Calculated properties

Crystal & Symmetry & System & Method & Remark & Result \\
\hline
lanthanum monosilicide & Cmcm, no. 63 & same cell size and shape as YbSi & r²SCAN+D4 & - & density of states within about 0.2 eV of the Fermi level 0.704 states/eV per atom; mean Fermi velocity 3.782 10⁵ m/s \\
ZrWMo2N4 & P2/m & - & r2SCAN & - & density of states within about 0.2 eV of the Fermi level 0.445 states/eV per atom \\
Pt2SSe3 & Cm & - & PBE & - & density of states within about 0.2 eV of the Fermi level 0.188 states/eV per atom \\
MnVAs₂Br₂ & Pm, no. 6 & at p = 1 GPa & PBE & - & density of states within about 0.2 eV of the Fermi level 0.434 states/eV per atom; spin polarisation near the Fermi level -0.80 %; largest spin moment on one atom 2.781 μB \\
YReRh2Si2 & Cmmm & - & SCAN & - & density of states within about 0.2 eV of the Fermi level 0.656 states/eV per atom \\
Fe₂CoPd₂ & I4mm, no. 107 & same cell size and shape as Fe₂CoNi₂ & LDA & - & density of states within about 0.2 eV of the Fermi level 1.275 states/eV per atom; spin polarisation near the Fermi level -25.40 %; largest spin moment on one atom 2.605 μB \\
MoCoSi₄ & R3̄m, no. 166 & - & LAK & - & density of states within about 0.2 eV of the Fermi level 0.323 states/eV per atom \\
VWC & Pmn2₁, no. 31 & -1.6% [100] uniaxial strain & RPBE & - & density of states within about 0.2 eV of the Fermi level 0.540 states/eV per atom \\
ThOs2B2 & Fddd & +1.5% biaxial strain in the (010) plane, other dimensions held & r2SCAN & - & density of states within about 0.2 eV of the Fermi level 0.282 states/eV per atom; energy relative to the unstrained cell 10.31 meV/atom; mean in-plane stress, positive in tension 7.017 GPa \\
Nb₃WC₂ & Cm, no. 8 & +1% [001] uniaxial strain & r2SCAN & - & density of states within about 0.2 eV of the Fermi level 0.388 states/eV per atom; energy relative to the unstrained cell 1.519 meV/atom; uniaxial stress, positive in tension 3.730 GPa \\
SrCaNb2O6 & Fm-3m & - & rSCAN & - & density of states within about 0.2 eV of the Fermi level 0.238 states/eV per atom \\
Be₂TaVGa₂ & P6̄m2, no. 187 & - & PBEsol & doubtful & density of states within about 0.2 eV of the Fermi level 0.611 states/eV per atom \\
La₂AlRuO₆ & P4/mmm, no. 123 & same cell size and shape as La₂TiRuO₆ & LDA & - & density of states within about 0.2 eV of the Fermi level 0.373 states/eV per atom \\
HgSnBi₂ & R3m, no. 160 & - & r2SCAN & - & density of states within about 0.2 eV of the Fermi level 0.261 states/eV per atom; mean Fermi velocity 5.144 10⁵ m/s \\
PtSiCSn & P3m1, no. 156 & - & rev-vdW-DF2 & - & density of states within about 0.2 eV of the Fermi level 0.351 states/eV per atom \\
La₃Pb & Pm3̄m, no. 221 & - & LDA & - & density of states within about 0.2 eV of the Fermi level 1.321 states/eV per atom \\